Ca5Au4Ge (P4/mmm), (110) surface, 7.5 Å film by DFT-r2SCAN -> density of states within about 0.2 eV of the Fermi energy 0.522 states/eV per atom
Cl1 H1 O1 Rb2 (P2₁/m) by DFT-PBEsol -> ΔEf -1.60 eV atom⁻¹
B1 Se1 (P-3m1), two-dimensional crystal, 2-layer slab by HSE06+D3 (remark: doubtful: the cell may not be fully relaxed) -> vertical distance between the top and bottom atoms 10.61 Å, mean interlayer distance 7.097 Å
In3 Te8 Y3 Zr1 (R-3m) by DFT-r2SCAN -> lattice parameter along the a axis 8.667 Å, lattice parameter c 24.14 Å
Al3 Fe1 Mn2 (110) (P4/mmm), film thickness 6.0 Å by vdW-DF -> calculated bandgap energy 0.00 eV
Sb2 Ta1 Zr5 (C2/c), P_Sb center, sublattice concentration 1/8 by DFT-r2SCAN -> lattice parameter along the a axis 12.51 Å, b-axis length 11.17 Å, lattice parameter c 5.646 Å, ⟨d⟩ from the doped site to its 10 NNs 3.010 Å, lattice volume change on a per-atom basis -1.502 %
Al1 Co5 Ga4 (110) (P4/mmm), film thickness 4.0 Å by DFT-HSE06 (remark: doubtful: it includes the strain energy of another functional's geometry) -> γ_surf 0.86 J/m²
Cu2 Ir1 Ni1 Ru2 (C2/m) by DFT-r2SCAN (remark: doubtful: it includes the strain energy of another functional's geometry) -> ΔEf 0.15 eV atom⁻¹